First-principles data

According to r2SCAN+rVV10, Sn$_{2}$MgSe$_{4}$ [C2/m] has an ω$_{max}$ of 244 cm-1, a frequency of the highest longitudinal optical (LO) mode at the Γ point of 241 cm-1, an average phonon frequency of 126 cm-1, a Debye temperature Θ$_{D}$ based on the mean phonon frequency ⟨ω⟩ of 242 K, a width of the widest forbidden frequency range between phonon bands of 22 cm-1 and a ZPE of 23.4 meV atom⁻¹.

At the PBEsol + SOC level, WTa [Fd-3m] shows a superconducting transition temperature for μ* = 0.10 of 0.35 K and a superconducting transition temperature for μ* = 0.16 of 0.00 K.

According to r2SCAN, GaInZn$_{3}$O$_{6}$ [R3m] (at T = 600 K) has a cutoff frequency for 50% of the phonon heat transport in 100 nm grains of 94 cm-1 and a cutoff frequency for 90% of the phonon heat transport in 100 nm grains of 205 cm-1.

At the r2SCAN+rVV10 and r2SCAN level, Al$_{2}$Te$_{2}$Se [Imm2] shows a frequency of the most intense Raman mode of 106 cm-1, a percentage share of the strongest Raman line in the spectrum's area of 45, a Raman efficiency dS/dΩ of the most intense line of 2400 ×10⁻⁹ per cm per sr, a differential Raman cross section per unit volume summed over all lines of 5400 ×10⁻⁹ per cm per sr and a directionally averaged high-frequency permittivity of 6.44.

According to r2SCAN + SOC, n-type carriers in ZnSrPF [P4/nmm] has a largest ratio of power factor to scattering time at 300 K of 4.3 ×10¹⁰ W/(m K² s), a largest ratio of power factor to scattering time at 600 K of 11 ×10¹⁰ W/(m K² s) and a largest ratio of power factor to scattering time at 900 K of 17 ×10¹⁰ W/(m K² s).

At the r2SCAN and r2SCAN+rVV10 level, BeZnTe$_{2}$ [P-4m2] shows a n (E ⊥ c) of 2.707 and a refractive index n$_{c}$ (E ∥ c) of 2.723.

According to r2SCAN + SOC, n-type carriers in half-Heusler BiNiY (remark: The undoped crystal's own electrons and holes change the coefficient by 10 μV/K or more up to 10¹⁸ per cm³ at 300 K, up to 10²⁰ at 600 K and up to 10²⁰ at 900 K, and the second set's often at heavier doping and lower temperature too. Those values, of which some even have their sign reversed, hang on the gap, and on giving electrons and holes the same relaxation time. HSE06 gives these bands a gap of 0.17 eV) has a Seebeck coefficient at 600 K and a carrier concentration of 1e+18 cm⁻³ of 1 μV K⁻¹, a Seebeck coefficient at 600 K and a carrier concentration of 1e+19 cm⁻³ of -107 μV K⁻¹, a Seebeck coefficient at 600 K and a carrier concentration of 1e+20 cm⁻³ of -277 μV K⁻¹ and a Seebeck coefficient at 600 K and a carrier concentration of 1e+21 cm⁻³ of -111 μV K⁻¹.

According to r2SCAN, Ta$_{4}$Sr$_{3}$O$_{12}$F$_{2}$ [R-3m] (remark: has imaginary modes; without LO-TO splitting) has a maximum zone-center phonon frequency (no LO-TO splitting) of 888 cm-1.